formula	method	volumetric mass density [g/cm^3]	energy relative to competing phases [meV per atom]	cohesive energy per atom [eV per atom]	expt.
zinc-blende BeS	r²SCAN	2.36	-1222	4.60	density = 2.36 g/cm³ (ZnS type), cohesive energy = 4.27 eV per atom (heats of formation)